[DFT (r2SCAN)] amorphous multicomponent oxide with In, Ga and Zn cations in a mole ratio of 1:3:2, Ga atom (bonded to 4 O; 3.43 Å from the defect) at an O vacancy (charge +2; the missing O was bonded to 2 Ga and 1 Zn; nearest metals Ga at 2.3 Å, Zn at 2.7 Å, Ga at 3.2 Å, Ga at 3.4 Å and Zn at 3.5 Å) (remark: such values missed their lab check; a learned potential made the glass; the sign means little, as η is near 1): quadrupole interaction constant C_Q of the ⁷¹Ga nucleus = -9.2 MHz, EFG asymmetry parameter η = 0.98
[CCSD(T)//ωB97X-D3(BJ)] gas-phase dissociative ionization e⁻ + GaMeI2 → GaI2⁺ + CH3 + 2 e⁻ (remark: not checked against measurements): Eth (thermochemical, 0 K) = 10.34 eV
[DD-r²SCAN] diamond cubic elemental silicon, interstitial Zn atom (Zn_{i}), total magnetic moment 0 μB for q = +2 and 1 μB for q = +1: trap level Et − Ev (2+/+) = 0.26 eV, trap depth Ec − Et (2+/+) = 0.89 eV
[DFT (PBEsol)] Si substituting for Hf in a stack of amorphous HfO2 sandwiched between W(110) electrodes, with 6.2 nm⁻² of excess O, distance to the outermost electrode plane 3.2 Å, interface 1, in am-HfO2, coordination 7 O, sheet density 8.8×10¹³ cm⁻² (remark: one site in one model; includes a wider rearrangement of the stack; only its sign was checked against measurements): electron Schottky barrier shift (positive if the effective work function rises) = 0.03 eV
[CCSD(T)//ωB97X-D3(BJ)] appearance of Cl⁺ from gaseous SiCl2(PH3) under electron impact (co-products: SiCl(PH3) + 2 e⁻) (remark: not checked against measurements): Eth (thermochemical, 0 K) = 17.01 eV
[ωB97M-V//ωB97X-D3(BJ)] gas-phase dissociation SnPhCl3⁻ → SnPhCl2 + Cl⁻ (remark: not checked against measurements): energy change on dissociation at 0 K = 2.05 eV
[optB88-vdW//r²SCAN+rVV10] bare W(110), reaction MoO2Cl2 → MoOCl2* + O* at a full inhibitor layer of pyridine (bound by pyridine → C5H4N* + ½ H2; 4.7 per nm²), 1.48 nm² cell (remark: not checked against measurements; the inhibitors move aside, over an unknown barrier): E(adsorbed products) − E(separated reactants) = -1.10 eV
[DD-PBE0] O2_i molecule in a-In-Ga-Zn-O at an In:Ga:Zn atomic ratio of 1:1:2 (remark: a learned potential made the glass; not checked against measurements, and a related check on crystals missed): standard deviation over sites beside voids of the effective correlation energy U = 0.43 eV